Within PBE+D3(BJ), Mo3ReS7Te (Cm) (+2.25% biaxial strain in the (100) plane) is found to have a density of states within about 0.4 eV of the Fermi level of 0.258 states/eV per atom, an energy relative to the unstrained cell of 11.50 meV/atom and a mean in-plane stress, positive in tension of 4.379 GPa.

Within PBEsol, RuIrCo2 (P4/mmm) (on the lattice of TaIrCo2) is found to have a lowest optical phonon at the zone centre (negative if imaginary) of 132.6 cm⁻¹.

WB4 (Immm) (+1.5% biaxial strain in the (001) plane) was studied in r2SCAN, where its density of states within about 0.2 eV of the Fermi level equals 0.081 states/eV per atom, its energy relative to the unstrained cell equals 7.765 meV/atom and its mean in-plane stress, positive in tension equals 9.383 GPa.

Within r2SCAN, In2Ga2AlSb5 (F222) is found to have a volume of 31.4 Å³/atom.

1T-NiTe2 (-2% uniaxial strain along [0001]) was studied in PBE+D3(BJ), where its mean transverse strain equals 0.543 %.

Within HSE06@PBE, LiAlO2 (R3m) is found to have a calculated band gap of 7.06 eV.

Within PET-OMAD-S+D3(BJ) (machine-learned potential), Hf4ZrS2Se8 (P-3m1) is found to have a bulk modulus of 45 GPa.

Within PBEsol, ScInN2 (P3m1) (remark: doubtful) is found to have a hole mass (harmonic mean over directions) of 0.589 m_e.